DFT results

AlN(0001) with 0.75 F per top-layer Al atom, surface Al atom (bonded to 3 N, and to Cl of the adsorbate; 1.7 Å below the adsorbate-free surface's top heavy atom) beside reacted AlCl3 (split into AlCl2 (on Al and F) and Cl (on Al)), coverage 1.00 per nm² by r2SCAN+rVV10 (remark: the slab has an unscreened polarization field; other products may be lower) → distance from Al to its nearest bonded N neighbour 1.88 angstrom, largest bonded Al–N distance 1.91 angstrom, surface–adsorbate Al–Cl bond length 2.14 angstrom